compound & space group & case & functional & remark & result \\
\hline
monoclinic ordered CuGaS$_{1.5}$Te$_{0.5}$ & No. 5 & $\mathrm{Zn_{Ga}}$ center, 1 out of 8 & HSE06 & - & calculated widest gap near the Fermi level 1.733 eV; calculated gap between filled and empty levels 0.000 eV \\
zircon (ZrSiO$_{4}$) & - & $\mathrm{Ru_{Si}}$ center, 1 out of 8 & PBEsol & - & net spin moment of the cell 2 μB; largest spin moment on one atom 0.982 μB \\
MgGdAg & P-62m & (10-10) surface, 13.2 Å film & r2SCAN & not the ground state & surface energy 1.1 J/m2 \\
rhombohedral TiZr$_{2}$Hf$_{4}$N$_{7}$ & No. 160 & $\mathrm{C_{N}}$ center (site 4 of 7), doped with 4.76% carbon & r2SCAN & - & density of states within about 0.4 eV of the Fermi level 0.309 states/eV per atom \\